| formula | space group | method | calculated VBM–CBM gap [eV] |
|---|---|---|---|
| CaTiAs2 (calcium titanium arsenide) | No. 160 | HSE | 0.00 |